Calculated properties

RS-DDH predicts that tetragonal B2NP [P-4m2, no. 115] (under biaxial strain of +3% in the (110) plane, other dimensions fixed) has a theoretical band gap of 1.90 eV.